Calculated properties

Cs2AcYTe4 [Imm2]
functional: PBEsol
energy relative to the composition-weighted average of CsAcTe2 and CsYTe2 in their P63/mmc forms: 13.44 meV/atom

Cs4Ac3YTe8 [C2/m]
functional: HSE06
remark: doubtful: it includes the strain energy of another functional's geometry
energy relative to the composition-weighted average of CsAcTe2 and CsYTe2 in their P63/mmc forms: 11.40 meV/atom